DFT results

1T-tantalum disulfide by r2SCAN -> density of states within about 0.4 eV of the Fermi level 0.447 states/eV per atom